First-principles data

- polar orthorhombic ZrO2 (space group Pca2₁), film orientation (011), biaxial strain 0%, switching mode uniform, path with polar and spacer layers exchanged: r²SCAN+rVV10 mean distance moved by the anions relative to the cations 0.576 Å, effective charge of an anion over its travel -1.97 e
- the aqueous cleavage of the Sn-O bond of Sn(CH3)(OH)2-OSn(OH)2CH3 (a cluster model of a tin-oxo resist) by water (helped by NH3), 3 further explicit waters, etchant at 1 mol/L, hydrolysis: PBE0-D3(BJ)/SMD//B3LYP-D4 (remark: this method missed its lab check; includes the metal's uptake of water; the metal may hold too few waters; forms with a further bridge, which can be much lower, were left out) ΔG(separated reactants → reactant complex) at 25 °C -30.2 kJ mol⁻¹, Gibbs energy of activation Δ‡G from separated reactants (tin–oxygen bond cleavage, T = 25 °C) 8.0 kJ mol⁻¹, Gibbs free energy change from the separated reactants to the product complex at 25 °C -14.7 kJ mol⁻¹
- HF-induced Ti–N bond rupture in the oxidized titanium nitride surface model Ti(OH)3-NHTi(OH)3 under aqueous conditions, plus 3 explicit H2O, etchant conc. 1 M, route beginning with attachment of the incoming group to the metal: ωB97M-V/SMD//B3LYP-D4 (remark: this method missed its lab check; rough, as its top isn't a saddle; the metal has fewer neighbors than in many solids, so may react far more easily than its film; the metal may hold too few waters; ωB97M-V's barriers on metals are below measured ones; forms with a further bridge, which can be much lower, were left out) free energy of activation ΔG_act (25 °C, max. rise from reactants or any prior minimum) 25.4 kJ mol⁻¹, decadic logarithm of the Eyring–Polanyi rate per bond in s⁻¹ at 25 °C with etchant at 1 mol dm⁻³ 8.3
- O2 interstitial in amorphous InGaZnO4 with a low mass density of 4.75 g cm⁻³, averaged over sites adjacent to voids, E_F at the CBM, relative to O2 gas: HSE06 (relaxed in HSE06) (remark: a learned potential made the glass; not checked against measurements, and a related check on crystals missed; without dispersion) ΔE_f (charge -1) -0.55 eV, ΔE_f (charge -2) -0.57 eV